Cs2TiI4 [Fmmm] | r2SCAN+U+rVV10 | formation energy: -1.45 eV/atom
Ag$_3$Br$_2$Cl [P3m1] | r2SCAN+rVV10 | m$_e$*: 0.27 m0